Task: estimate the r2SCAN+rVV10 result for 3-hexyne adsorbed on clean ruthenium (0001) surface (simulation cell cross-section 1.01 nm²).
Answer: molecular adsorption energy (negative if bound) -3.57 eV

Task: estimate the optB88-vdW//r2SCAN+rVV10 result for bis(ethylcyclopentadienyl)ruthenium adsorbed on a full inhibitor layer of butanethiol (bound by BuSH + OH* → C4H9S* + H2O; 3.3 per nm²) on non-crystalline HfO2 with 6.7 surface OH groups per square nanometer (simulation cell cross-section 1.19 nm²) (remark: not checked against measurements; one patch of a glass that a learned potential made).
Answer: molecular adsorption energy (negative if bound) -1.03 eV

Q: What does optB88-vdW//r2SCAN+rVV10 give for (2,4-dimethylpentadienyl)(ethylcyclopentadienyl)ruthenium adsorbed on a full inhibitor layer of bis(dimethylamino)dimethylsilane (bound by SiMe2(NMe2)2 + H* → SiC4H12N* + C2H7N; 2.1 per nm²), less one molecule per cell, on non-crystalline SiO2 with 4.1 surface OH groups per square nanometer (simulation cell cross-section 1.45 nm²) (remark: not checked against measurements; one patch of a glass that a learned potential made; the reference layer relaxed to a lower form; the slab has a lower form)?
A: The molecular adsorption energy (negative if bound) is -1.19 eV.

Q: What does optB88-vdW//r2SCAN+rVV10 give for tricarbonyl(cycloheptatriene)molybdenum adsorbed on a full inhibitor layer of acetylacetone (enol) (bound by Hacac → C5H7O2* + ½ H2; 3.3 per nm²), less one molecule per cell, on clean molybdenum (110) surface (simulation cell cross-section 1.54 nm²) (remark: not checked against measurements)?
A: The molecular adsorption energy (negative if bound) is -1.29 eV.